Calculated properties

crystal & case & theory & remark & Bader charge of O (ground state) [e] & Bader charge of O (with the core hole, counting its charge) [e] \\
\hline
SiO$_2$ (amorphous, 4.1 surface OH per nm²) & surface O atom (bonded to H and Si, and to Hf of the adsorbate; 0.3 Å below the adsorbate-free surface's top heavy atom) beside the adsorbed product of the step O-H* + O-Hf(OMe)3* → (O)2Hf(OMe)2* + MeOH (earlier: Hf(OMe)4 monomer binds at O-H and loses OMe as MeOH), adsorption density 0.69 nm⁻² & r2SCAN on r2SCAN+rVV10 geometries & one small patch, and a learned potential made the glass; the surface is metastable, as it has a lower form; the product may have lower forms & -1.45 & -1.03 \\